Calculated properties

[rSCAN] InScGaAlO6 (space group R3), [0001] axis strained uniaxially by +1.5% (remark: doubtful): hole effective mass m_h* harmonically averaged over directions = 2.774 m_e